Calculated properties

rev-vdW-DF2 run on reaction CH₃CH₂I* → CH₃CHI* + H* on Ru(0001) precovered with 1.3 COD per nm², 1.59 nm² cell, cod: 1,5-cyclooctadiene (remark: this method missed its lab check on clean surfaces' barriers; a lower path, on which other bonds change too, may exist; any barrier to entering the layer is left out; a reactant or product has no intact minimum; further bonds break past the saddle) finished: transition-state energy relative to the gas-phase reactant = -0.38 eV
r²SCAN on r²SCAN+rVV10 geometries run on a free-standing (001) film of 6 cation layers cut from monoclinic (P21/c) ZrO2, 2×1 cell, bare, doped with 1 Ta for Zr and 1 N for O per 54 Å² cell, dopants in the middle layers (remark: not checked against measurements) finished: Ta solution energy with monoclinic TaON as source and monoclinic ZrO₂ as sink = 0.532 eV per Ta, doping-induced change in vacuum-level offset (absolute value) = 0.17 eV
rev-vdW-DF2 run on RuO₄ adsorbed on CsCl-type RuSi(110), Ru/Si termination, O precoverage 12.3 nm⁻², supercell area of 0.97 nm² (remark: this method missed its lab check on clean surfaces; the surface itself rearranges; the layer rearranges into a higher form than its reference, and a lower one may exist; an adsorbed state may be short-lived; the layer has a lower arrangement that the search missed; the search may have missed a lower arrangement of the layer; may include a further rebuilding of the surface) finished: adsorption energy E_ads (negative = bound) = -4.31 eV, coverage-induced change in adsorption energy from the clean surface (positive if weaker) = 0.43 eV
optB88-vdW on rev-vdW-DF2 geometries run on bare α-Al2O3(0001), ordered monolayer of the carboxylic acid C7HF5O2 (R-COOH → RCOO* + H*, R = pentafluorophenyl, H* on a surface anion), 3.41 molecules per nm², 2 per cell (remark: not checked against measurements) finished: reaction energy per molecule relative to the uncoated surface and gas-phase molecules (negative = favorable) = -3.08 eV
PBEsol on r²SCAN geometries run on Ni interstitial in a-SrTiO₃, defect charge 0, ensemble average over cells (remark: not checked against measurements; a learned potential made the glass) finished: migration barrier over 10 Å from the lowest-energy site = 1.70 eV
r²SCAN+rVV10 run on perovskite-type BaTiO₃ in which calcium replaces 1 of the barium atoms and hafnium replaces 1 of the titanium atoms in 8 formula units, one stress-free SQS supercell, R3m symmetry, a_pc ≤ b_pc ≤ c_pc (remark: this method missed its lab check; the cell is polar, so this may be a frozen ferroelectric's response) finished: a-axis soft-mode frequency = 75 cm-1, soft-mode frequency along the b axis = 75 cm-1, c-axis soft-mode frequency = 75 cm-1, soft-mode share of the a-axis lattice permittivity = 0.23, fraction of the b-axis ionic permittivity due to the soft mode = 0.23, relative weight of the soft mode in the phonon part of the permittivity (E ∥ c) = 0.23
ωB97M-V/SMD//B3LYP-D4 run on first transition state in the aqueous cleavage of the Y-O bond of Y(OH)2(H2O)-OSi(OH)3 (a cluster model of a silicate of Y) by F⁻, 3 further explicit waters, etchant at 1 mol/L, a path on which the metal first binds the new group; at this point: Y-F forms finished: Y-F WBO (bond being formed) = 0.13
PBEsol on HSE06 geometries run on 4H-SiC (P63mc), S on C's site, 4H polytype, charge +1, spin 1/2, on the hexagonal site of C, about Cs symmetry, nucleus: Si with 4 C at 1.88 to 1.89 Å, 2.71 Å from the atom with the most spin, mean of 2 alike (remark: rough, as it's sensitive to the k-mesh; the isotropic part lacks core polarization) finished: isotropic ²⁹Si hyperfine parameter A_iso = -20.6 MHz, anisotropic part b of the silicon-29 hyperfine interaction (where A∥ = a + 2b) = -1.42 MHz
r²SCAN + T-matrix and Boltzmann transport run on wurtzite InN (P63mc), Ta on In's site, charge +2, no free-carrier scattering, 1e20 defects/cm³, averaged over directions (remark: this method missed its lab check on dopants that give free carriers; the defect's scattering is probably a little low) finished: lattice thermal conductivity (T = 300 K, boundary mean free path Λ_b = 20 nm) = 10.4 W m-1 K-1, lattice thermal conductivity (T = 300 K, boundary mean free path Λ_b = 100 nm) = 24.3 W m-1 K-1, lattice thermal conductivity (T = 300 K, boundary mean free path Λ_b = 1000 nm) = 46.3 W m-1 K-1
harmonic transition-state theory on optB88-vdW//rev-vdW-DF2 run on *RhCl(CO)₂ → *Rh(CO)₂ + *Cl on Rh(211) predosed with oxygen to 7.5 atoms nm⁻², supercell area of 1.07 nm² (remark: the same calculation in rev-vdW-DF2 missed its lab check on clean surfaces' barriers; the layer rearranges into a higher form than its reference, and a lower one may exist; the barrier may be too high, as the path starts above the reactants' lowest state; may be too fast, as any rise to the separated fragments isn't counted) finished: log₁₀ of the forward rate constant k_f (s⁻¹) at 200 °C = 10.2, log₁₀ of the forward rate constant k_f (s⁻¹) at 300 °C = 10.8, log₁₀ of the forward rate constant k_f (s⁻¹) at 400 °C = 11.2
LAK on r²SCAN geometries run on amorphous 2:3:1 indium-gallium-zinc oxide, O atom (neighbours Ga at 1.85 Å (which has 3 O), Ga at 1.92 Å (5 O), In at 2.30 Å (5 O); 2.5 Å from the defect) at an O vacancy with one H 2.3 Å away (charge 0; as H on metal; the missing O was bonded to 2 In and 1 Ga; the metals nearest to the vacant site are Ga at 1.7 Å, In at 1.8 Å, In at 2.5 Å, Ga at 2.9 Å and Zn at 3.1 Å) (remark: not checked against measurements; a learned potential made the glass; this form is never the stable one in HSE06) finished: Fermi contact coupling A_iso of ¹⁷O = -41.5 MHz, smallest-magnitude ¹⁷O A-tensor principal component = -34.8 MHz, ¹⁷O hyperfine principal value (intermediate in magnitude) = -34.9 MHz, ¹⁷O hyperfine coupling A_zz (largest-magnitude principal value) = -54.8 MHz
r²SCAN+rVV10 run on SnO₂ in the amorphous state, one He atom, lowest-energy site in one cell, centered 1.9 Å from the nearest atom of the pristine glass, shortest contact He–O 2.27 Å (remark: not checked against measurements; a learned potential made the glass) finished: solution energy (relative to the free gas, negative if bound) = 0.43 eV, zero-point correction to the dissolution energy = 0.06 eV
HSE06 on r²SCAN geometries run on amorphous 5:1:3 indium-gallium-zinc oxide, O atom (bonded to 1 In, 1 Ga and 2 Zn; 3.34 Å from the defect) at interstitial H (charge -1; as a hydroxyl; nearest metals Zn at 2.6 Å, Zn at 2.6 Å, In at 2.6 Å, In at 2.6 Å and Ga at 2.7 Å) (remark: such values missed their lab check; a learned potential made the glass; metals trap two of the electrons, and in HSE06 such forms are almost never as stable as charge +1; includes a lasting rearrangement of the glass) finished: ¹⁷O quadrupole coupling constant (C_Q) = -2.71 MHz
rev-vdW-DF2//r²SCAN+rVV10 run on Ge(111) with a full top-site H termination (one H per top Ge atom) after adsorbing 1.6 H per nm², reaction H(g) → H(surface), 1.25 nm² supercell (remark: r2SCAN+rVV10 missed its lab check on metals; a rebuilt layer, which a real surface needn't reach) finished: mean reaction energy between zero coverage and this coverage = -2.03 eV
LAK on r²SCAN geometries run on amorphous InGaZnO4 (cooled at 3 K/ps), O atom (bonded to 1 In, 1 Ga and 1 Zn at 1.82 to 2.07 Å) (the higher in coupling of 2 such), defect-free, quenched sample 6 (remark: such values missed their lab check; a learned potential made the glass) finished: ¹⁷O quadrupole coupling constant (C_Q) = 5.40 MHz
LAK on r²SCAN geometries run on indium gallium oxide (amorphous, 2 In per 1 Ga), In atom (bonded to 5 O; to 6 O without the defect; 2.53 Å from the defect) at an O vacancy (charge +2; the missing O was bonded to 2 In and 1 Ga; nearest metals Ga at 1.9 Å, In at 2.5 Å, In at 2.8 Å, In at 3.2 Å and In at 3.6 Å) (remark: such values missed their lab check, which had only other elements; a learned potential made the glass; includes a lasting rearrangement of the glass) finished: C_Q(¹¹⁵In) = -296 MHz